DFT results

Calculations on the reaction Mg(CO)* + CO(g) → Mg(CO)2* at a top Mg atom (originally bonded to 5 Cl) on MgCl2(10-14) surface (in-plane supercell area: 1.56 nm2) with r²SCAN+rVV10 (remark: not checked against measurements; a state may be metastable) yield a reaction energy for uptake of the ligand of 0.33 eV.